SCAN gives ordered Ta₀.₅Nb₀.₅P [P1] (remark: doubtful: it includes the strain energy of another functional's geometry) an energy relative to the C2 order of -0.223 meV/atom.